{"compound": "ordered CaS₀.₅Se₀.₅", "space_group": "R3̄m, #166", "system": "-1.5% biaxial strain in the (0001) plane", "method": "rSCAN", "V/N [Å^3/atom]": 24.1}
{"compound": "HgCd₂Mg₂Te₅", "space_group": "R3m, #160", "system": "-2.4% biaxial strain in the (0001) plane", "method": "PET-OMat-S (machine-learned potential)", "V/N [Å^3/atom]": 34.7}
{"compound": "Ca3SbBrCl2", "space_group": "P4/mmm", "method": "rVV10", "V/N [Å^3/atom]": 30.9}
{"compound": "PtZn2", "space_group": "P-3m1", "method": "CHGNet 0.3.0 (machine-learned potential)", "lowest zone-center optical phonon frequency (negative if imaginary) [cm-1]": 56.48}
{"compound": "ordered Mg₀.₂Cd₀.₈Te", "space_group": "I4̄, #82", "method": "PET-OMAD-S+D3(BJ) (machine-learned potential)", "lowest zone-center optical phonon frequency (negative if imaginary) [cm-1]": 36.73, "directionally averaged lattice thermal conductivity κ_L at room temperature [W/(m K)]": 3.248, "lattice thermal conductivity κ_⊥ (normal to c) at room temperature [W/(m K)]": 3.326, "lattice contribution to the c-axis thermal conductivity at room temperature [W/(m K)]": 3.090, "average lattice thermal conductivity of the isotopically pure crystal at room temperature [W/(m K)]": 3.287}
{"compound": "Pt₃W", "space_group": "Pm3̄m, #221", "method": "PBEsol", "lowest zone-center optical phonon frequency (negative if imaginary) [cm-1]": 103.2}
{"compound": "ZrLaMg₆", "space_group": "P4/mmm, #123", "method": "PET-OMat-S (machine-learned potential)", "heat of formation [eV per atom]": 0.00}
{"compound": "Sn2AsSe", "space_group": "R-3m", "method": "optB86b-vdW", "D(E) averaged from about 0.2 eV below to about 0.2 eV above E_F [states/eV per atom]": 0.576, "mean carrier speed at the Fermi energy [10⁵ m/s]": 6.622}
{"compound": "PdTl₂F₃Br", "space_group": "Amm2, #38", "method": "PBEsol", "average electron effective mass [mₑ]": 0.83}
{"compound": "HfLi₂I₆", "space_group": "P3̄1m, #162", "method": "PET-OMAD-S+D3(BJ) (machine-learned potential)", "heat of formation [eV per atom]": -1.40}
{"compound": "NiMnSi₄", "space_group": "P4/mmm, #123", "method": "PBEsol", "D(E) averaged from about 0.2 eV below to about 0.2 eV above E_F [states/eV per atom]": 0.513, "polycrystalline shear modulus in the Voigt-Reuss-Hill approximation [GPa]": 88.65, "VRH Young's modulus [GPa]": 227.1, "elastic stiffness constant C11 [GPa]": 233.5, "elastic stiffness constant C12 [GPa]": 133.6, "elastic stiffness constant C13 [GPa]": 117.5}
{"compound": "AuBa₂P", "space_group": "Fm3̄m, #225", "system": "+1.5% biaxial strain in the (111) plane, other dimensions held", "method": "PBEsol+D3", "strain energy E_s [meV per atom]": 4.083, "mean biaxial stress (tension positive) [GPa]": 1.470}